[HSE06 ΔSCF on r²SCAN+rVV10 geometries] amorphous SiO2 with 4.1 OH per nm², Cl atom (in Cl2Ta; bonded to Ta; accepting an H bond from O) of the adsorbed product of the step O-H* + (O)2TaCl3* → (O)3TaCl2* + HCl (earlier: TaCl5 binds at O-H and loses Cl as HCl, then the grafted group loses Cl as HCl to another O-H), coverage 0.69 per nm² (remark: not checked against measurements; one small patch, and a learned potential made the glass; the surface is metastable, as it has a lower form; the product may have lower forms): core-level Cl 2p3/2 binding-energy shift (relative to Cl bonded to Ta in gaseous TaCl5, a mean over 5 such atoms) = -0.98 eV
[r²SCAN ΔSCF on r²SCAN+rVV10 geometries] aminated monoclinic HfO2(001) (bridging NH2: 3.8 nm⁻², bridging OH: 3.8 nm⁻²), Cl atom (bonded to Cl, and to N and Hf of the surface) of intact adsorbed Cl2, coverage 0.95 per nm² (remark: not checked against measurements; the surface is metastable, as it has a lower form; at best metastable, as a reacted form is lower; a bond of the surface opens; less sure, as electrons probably drifted into a level that the hole pulls down): core-level Cl 2p3/2 binding-energy shift (relative to Cl bonded to Cl in gaseous Cl2) = -3.60 eV, final-state (screening) part of the Cl 2p3/2 shift (relative to Cl bonded to Cl in gaseous Cl2) = -2.37 eV